Simulation summary

Formula, Case, Theory, Remark, Electron chemical potential referenced to the valence band maximum (VBM) at a hole density p2D = 3×10¹³ cm⁻² [meV], Electron chemical potential referenced to the valence band maximum (VBM) at a hole density p2D = 1×10¹³ cm⁻² [meV], Electron chemical potential referenced to the valence band maximum (VBM) at a hole density p2D = 0.3×10¹³ cm⁻² [meV], Fermi energy minus conduction-band-edge energy for a 2D electron concentration of 0.3×10¹³ cm⁻² [meV], Fermi energy minus conduction-band-edge energy for a 2D electron concentration of 1×10¹³ cm⁻² [meV], Fermi energy minus conduction-band-edge energy for a 2D electron concentration of 3×10¹³ cm⁻² [meV]
parallel-stacked 3-layer MoS2 with an AbA BcB AbA sequence, "sites lettered from the bottom, anions in capitals, doped by two symmetric gates, carriers at 300 K, atoms held fixed", DFT-LDA, not checked against measurements; rough if the carriers fill a light pocket, -92, -20, 23, -72, -39, -5